Within harmonic transition-state theory on optB88-vdW//rev-vdW-DF2, ring opening of adsorbed cyclo[CCHCHCHCH] to CHCHCHCHC* on Ru(0001) (remark: the same calculation in rev-vdW-DF2 missed its lab check on barriers) is found to have a log10 of the rate constant of the forward reaction in s⁻¹ at 200 °C of 6.6, a log10 of the rate constant of the forward reaction in s⁻¹ at 300 °C of 7.7, a log10 of the rate constant of the forward reaction in s⁻¹ at 400 °C of 8.5 and a 300 °C reverse rate constant, log10(k/s⁻¹) of 0.4.

F on N's site next to a vacancy of Ga in wurtzite GaN [P63mc] (charge +2, spin 3/2, about Cs symmetry, nucleus: Ga with 4 N at 1.93 to 1.95 Å, 1.94 Å from the atom with the most spin, mean of 2 alike) was studied in r²SCAN on HSE06 geometries (remark: a state with opposed spins is lower; the ground state is unsure; the isotropic part lacks core polarization; in a test radical the isotropic part was over 25% off the all-electron value), where its isotropic hyperfine parameter a(⁶⁹Ga) equals -35.2 MHz and its anisotropic part (A∥ − a_iso)/2 of the ⁶⁹Ga hyperfine interaction equals -0.29 MHz.

SiCl2 adsorbed on Si-terminated Mo5Si3(110) was studied in r²SCAN+rVV10//rev-vdW-DF2 (remark: the same calculation in rev-vdW-DF2 missed its lab check), where its adsorption energy (negative values indicate binding) equals -2.89 eV and its E_f [HCl(g)/SiH4(g)/H2(g) reference] equals -2.80 eV.

dissociative electron attachment to gas-phase IF5 yielding IF4⁻ + F was studied in PBE0-D3(BJ)//ωB97X-D3(BJ) (remark: not checked against measurements), where its thermodynamic threshold (T = 0 K) equals -1.05 eV.

Within RPBE, vacancy-assisted diffusion of substitutional gallium on iridium sites in fcc Ir [Fm-3m, #225] (path: the lowest for long-range travel) is found to have a migration barrier of 2.30 eV.

Within B3LYP-D4/C-PCM, the second intermediate in the aqueous cleavage of the Si-N bond of Si(OH)3-NH2 (a cluster model of silicon nitride) by acid hydrolysis with H3O⁺ (6 further explicit waters, etchant at 1 mol/L, associative path; at this point: adduct) is found to have a Si–N distance to the leaving group of 1.980 angstrom.

The etch step (*O)2(*SiH)SiH + HCl(g) → (*O)2SiHCl + *SiH2 (HCl breaking the Si-Si dimer bond; O inserted in two of its back bonds) on Si(100) 2×1 with both atoms of every dimer bearing one H (A = 1.18 nm² per surface cell) was studied in rev-vdW-DF2//r²SCAN+rVV10 (remark: not checked against measurements), where its E_ads before reaction (negative = bound) equals -0.12 eV and its reaction energy relative to the separated reactants equals -1.43 eV.

A Zn atom (neighbours O at 1.89, 1.95, 1.97 and 2.08 Å; nearest metal Ga at 3.04 Å; 4.85 Å from the defect) at an O vacancy (charge +1; the missing O was bonded to 2 Ga and 2 Zn; nearest metals Ga at 1.7 Å, Zn at 2.4 Å, Zn at 2.7 Å, Ga at 2.9 Å and Zn at 3.3 Å) in amorphous ternary oxide containing gallium and zinc in a mole ratio of 1 to 2 was studied in LAK on r²SCAN geometries (remark: a learned potential made the glass; it may ionize in a larger cell; this form is never the stable one in HSE06), where its s-projected atomic spin population (PAW sphere) equals 0.003 electrons, its p contribution to the atom's net spin in its projector augmented-wave (PAW) sphere equals 0.002 electrons and its atomic d spin population ρd within the PAW radius equals 0.002 electrons.

Si–Si bond oxidation in SiH(OH)2-SiH3 (Si cluster model) by aqueous HO2⁻ (3 additional explicit water molecules, 1 M etchant, stepwise oxidation) was studied in ωB97M-V/C-PCM//B3LYP-D4 (remark: this method missed its lab check; the change with temperature is unreliable), where its log10 of the pseudo-first-order Eyring rate constant per bond in s⁻¹ at 80 °C and 1 mol/L etchant equals 8.9.

An In atom (bonded to 6 O; 3.59 Å from the defect) at an O vacancy holding one H (charge +1; as H on metal; the missing O was bonded to 2 In and 1 Ga; nearest metals Ga at 2.0 Å, In at 2.4 Å, In at 2.7 Å, In at 3.1 Å and In at 3.3 Å) in amorphous In-Ga-Zn oxide (In:Ga:Zn = 10:1:1) was studied in DFT-r2SCAN (remark: not checked against measurements; a learned potential made the glass; without the cell's charged background, about 0.2 eV higher per unit of positive charge; with the core hole its sign may differ), where its initial-state In 1s core-level shift (CLS) from the mean In binding energy in the defect-free film equals 0.00 eV and its defect-induced initial-state shift in the In 1s binding energy of the same atom equals 0.08 eV.

The reaction Mo(NMe2)4 → Mo(NMe2)3* + NMe2* (Mo(NMe2)4 = tetrakis(dimethylamido)molybdenum) at a full inhibitor layer of aniline (bound by aniline → C6H6N* + ½ H2; 2.0 per nm²) on clean (110) facet of W (slab cell with a surface area of 1.48 nm²) was studied in optB88-vdW//r²SCAN+rVV10 (remark: not checked against measurements; its electronic state is in doubt), where its TS energy relative to separated reactants equals 1.10 eV, its activation energy from the adsorbed state equals 2.17 eV and its change in transition-state energy due to the inhibitor (inhibited − uninhibited, most favorable site on each) equals 5.26 eV.

Within LAK on r²SCAN geometries, an In atom (bonded to 5 O; 3.66 Å from the defect) at an O vacancy holding one H (charge +1; as H on metal; the missing O was bonded to 1 In, 2 Ga and 1 Zn; nearest metals Ga at 1.8 Å, In at 2.0 Å, Ga at 2.5 Å, Zn at 2.6 Å and Ga at 3.7 Å) in amorphous In-Ga-Zn oxide (In:Ga:Zn = 1:2:1) (remark: such values missed their lab check, which had only other elements; a learned potential made the glass) is found to have a quadrupole coupling constant C_Q of ¹¹⁵In of -303 MHz.

Within DD-PBE0 on r²SCAN+rVV10 geometries, (La, F) co-doped anatase TiO2 (1 La_Ti + 1 F_O in 16 f.u.) (most stable of the arrangements considered, mechanically free, symmetry Pm) (remark: not checked against measurements) is found to have a calculated bandgap of 3.45 eV.

Mg_Zn–F_i in monoclinic Ga1 In1 O4 Zn1 [P2/m, #10] (Ga and Zn ordered in rows, charge 0, spin 1/2, about C1 symmetry, nucleus: O with 1 Ga at 1.81 Å, 1 Zn at 2.08 Å and 1 Mg at 2.18 Å, with the most spin) was studied in DFT-HSE06 (remark: a lower, rearranged state exists), where its isotropic hyperfine parameter a for ¹⁷O equals -44.8 MHz, its ¹⁷O anisotropic hfi parameter (A∥ − a)/2 equals -101 MHz, its ¹⁷O quadrupolar coupling constant CQ equals -9.87 MHz, its η_EFG equals 0.55, its Voronoi spin population of the atom equals 0.631 electrons and its s-projected spin magnetization within the atom's PAW sphere equals 0.010 electrons.

The 12 O atoms (those within 4 Å of the defect) at an O vacancy (charge 0; the missing O was bonded to 1 In and 2 Ga; nearest metals Ga at 1.6 Å, In at 1.6 Å, Ga at 2.7 Å, Ga at 3.0 Å and In at 3.2 Å) in amorphous In-Ga oxide (In:Ga = 1:1) was studied in DFT-r2SCAN (remark: not checked against measurements; a learned potential made the glass), where its mean initial-state O 1s core-level shift (CLS) in binding energy vs. the same atoms without the defect equals -0.11 eV.

Within transition-state theory on rev-vdW-DF2//r²SCAN+rVV10, tricarbonyl(trimethylenemethane)ruthenium adsorbed on a full inhibitor layer of trimethoxy(propyl)silane (bound by Si(nPr)(OMe)3 + H* → SiC5H13O2* + CH4O; 1.8 per nm²) on TiN(111), with a full layer of O in the places of the next N, and H on one O in three (1.62 nm² cell, gas at 10 Pa) (remark: not checked against measurements; with estimated vibrations) is found to have a log10(θ) at adsorption-desorption equilibrium for the intact molecule, 250 °C, reactions ignored of -9.7.

Within r²SCAN+rVV10, the reaction Si-O + HCl → Si-Cl + H-O of one molecule with one Si-O bond in OH-containing amorphous SiO2 (OH/Si molar ratio 1/6, cell composition Si36O75H6) (at the top of the barrier, for one 1.64 Å bond picked for a low TS, first shell of attacked Si: 4 O, of leaving O: 2 Si, angle at that O: 125°) (remark: the glass is a bond-switching model; the highest of 2 saddles; a higher saddle may lie on the way) is found to have a net charge on the attacked Si by Bader partitioning of 3.23 e, a Bader charge of the leaving oxygen of -1.56 e, an AIM charge on the chlorine atom from the reactant molecule of -0.72 e and a QTAIM charge of the transferred H atom of 0.67 e.

Within DD-r²SCAN, Sn_Hf–V_O in monoclinic HfO2 [P2_1/c, #14] (O site type: 3 × Hf at mean 2.08 Å, spin polarization 0 μB at q = 0 and 1 μB at q = -1) (remark: such values missed their lab check) is found to have an Eem^vert (e⁻ capture, initial q = 0) of 0.29 eV and a Franck-Condon photoionization energy for electron release from charge -1 of 2.44 eV.

Within CCSD(T)//ωB97X-D3(BJ), the gas-phase dissociation CF3C≡CF → C3F3 + F (parent molecule: tetrafluoropropyne) (remark: not checked against measurements) is found to have a bond dissociation energy at 0 K of 5.01 eV.

A freestanding 0.72 nm (110) film of cubic Al3 Sc1 [Pm-3m, #221] (5 atomic layers, Al-terminated on both sides, ordered O adlayer of 4.2 atoms/nm² on the top surface, T = 300 K, transport along [1-10]) was studied in DFT-r2SCAN (remark: not checked against measurements), where its Sharvin conductance per unit width equals 2.60 G₀/nm, its ballistic conductance normalised to cross-sectional area equals 0.278 ×10¹⁵ S/m², its (G_bal/A)/(G_bal/A)_bulk equals 0.487, its fraction of bulk conductivity at the same constant scattering time equals 0.220 and its ballistic conductance ratio G/G_clean (same crystallographic direction) equals 0.427.

Within DFT-r2SCAN, H interstitial in 2:1:2 (In:Ga:Zn) amorphous In-Ga-Zn oxide (charge +1 (hydroxyl), O–In bond lengths 2.14 and 2.14 Å, H to next O 1.79 Å) (remark: a learned potential made the glass; this method's wavenumbers just missed their lab check) is found to have an O-H stretching frequency in the harmonic approximation of 3394 1/cm, an oxygen–hydrogen bond length of 0.982 angstrom and a Bader atomic charge of H of 0.60 e.

The point defect V_Al in orthorhombic Al3 Ni5 [Cmmm, #65] (Al 2b site, a < b) was studied in PBEsol + dilute-defect thermodynamics (remark: not checked against measurements), where its effective defect formation energy in the stoichiometric compound at low temperature equals 1.61 eV.

Within PBEsol + Boltzmann transport with a constant mean free path, LaNiC2 [Amm2] (r2SCAN structure, axes a < b < c) (remark: the same calculation in r2SCAN missed its lab check; a component's sign depends on the scattering that is assumed; so anisotropic that a polycrystal's value can lie far from the mean) is found to have a weak-field ordinary Hall coefficient at 295 K with the magnetic field along the a axis of 2.94 ×10⁻¹⁰ m³/C, an ordinary RH at 295 K (H ∥ b, low-field limit, negative if electron-like) of -1.63 ×10⁻¹⁰ m³/C, a low-field ordinary RH (295 K, H ∥ c) of -1.26 ×10⁻¹⁰ m³/C and an ordinary Hall effect (OHE) coefficient averaged over orientations at 295 K (weak field, negative for electrons) of 0.015 ×10⁻¹⁰ m³/C.

Within PBEsol on r²SCAN+rVV10 geometries, a freestanding (011)-oriented Hf0.5Zr0.5O2 thin film 8 cation layers thick, cut from the ferroelectric orthorhombic Pca2_1 phase (polar c axis, alternating Hf/Zr layers, bare surfaces named for the polarization before relaxation) (remark: not checked against measurements) is found to have a polymorph energy of the bulk from which the slab was cut, measured from the monoclinic (P21/c) bulk of 55.2 meV per cation.